Simulation summary

1. Ce4Mn4SiGe3 (space group I4mm), at 15 GPa: DFT-r2SCAN (remark: without LO-TO splitting) highest optical phonon frequency at Γ 403 cm-1
2. orthorhombic CdBe2S2Se (space group Imm2), +1.6% axial strain in the [100] direction: DD-r2SCANH theoretical minimum vertical band gap 3.378 eV
3. AlAu2Cu9 (space group P-3m1): MACE-MPA-0 (machine-learned potential) K0 133 GPa
4. orthorhombic Cs4Ag2PAs (space group Amm2): r2SCAN+D4 (remark: doubtful) CBM effective mass 0.40 m_e